Simulation summary

InGa4As4Sb (Cm), neutral gallium monovacancy (V(Ga)) (site 3 of 4), 30-atom cell, from the pure elements
functional: rVV10
remark: doubtful: it includes the strain energy of another functional's geometry
defect formation enthalpy ΔHf: 2.27 eV

Pt8Ni(001) surface (I4/mmm), 3.9 Å film
functional: PET-OMat-S (machine-learned potential)
surface formation energy: 1.88 J m-2

BaCaLa2Rh (P2/m), Sc substituting for Ca, 1 in 6
functional: PET-OMAD-S (machine-learned potential)
substitutional energy: 0.10 eV

Ba2ScZrO6 (Fm-3m)
functional: HSE06 hybrid DFT
density of electronic states g(E) within roughly 0.4 eV on either side of the Fermi level: 0.530 states/eV per atom

Sc4C2F(11-20) surface (R-3m), 8.2 Å film
functional: r2SCAN meta-GGA
work function Φ: 3.03 eV

Hf3GaC (Cmcm)
functional: DFT-LDA
density of electronic states g(E) within roughly 0.4 eV on either side of the Fermi level: 0.575 states/eV per atom

YCu2Zn(100) surface (Pnma), 10.2 Å film
functional: r2SCAN meta-GGA
average nearest-neighbor distance: 2.542 Å
film thickness t from the outermost nuclear positions: 9.246 Å
separation of the closest pair of atoms: 2.436 Å

Y2Cu4AlGe3 (C222), substitutional zinc on the germanium site (Zn(Ge)) (5-fold site), 1 in 9
functional: DFT (PBEsol)
substitutional energy: 1.06 eV

YAlN2 (Pna21)
functional: DFT (PBEsol)
calculated bandgap energy: 2.35 eV

Mg2SiO4 (Fd-3m), Cd substituting for Si, 25% Cd
functional: r²SCAN+rVV10
remark: doubtful: the cells may differ in a second way, such as a distortion that only some of them made, so their differences needn't come from the stated change
calculated width of the largest electronic gap close to EF: 3.510 eV
calculated highest occupied to lowest unoccupied eigenvalue gap: 0.529 eV
experiment: undoped Mg2SiO4 (forsterite, Pnma): optical gap 7.5 eV (single crystal, onset of absorption, possibly excitonic, band gap may be higher, optical transmission)

Na2SnF6 (P-31m), Mg substituting for Na, 1 in 6
functional: DFT-LDA
remark: doubtful: it includes the strain energy of another functional's geometry
substitutional energy: -0.35 eV

InAu2Sb(11-20) surface (R-3m), 6.3 Å film
functional: HISS
calculated bandgap energy: 0.00 eV